First-principles data

Formula & Symmetry & Functional & Electron effective mass [electron masses] \\
\hline
Mg8SeTe7 & Pmm2 & DFT (PBEsol) & 0.19 \\
Al6P2AsSb3 & P3m1 & hybrid DFT (HSE06) & 0.25 \\
PbH$_{3}$BrClF & #62 & rVV10 & 1.29 \\
KNaBeGeI$_{6}$ & #146 & hybrid DFT (HSE06) & 1.14 \\